First-principles data

1. CuIn5S8 (F-43m): HSE06 atomic volume 22.1 Å^3/atom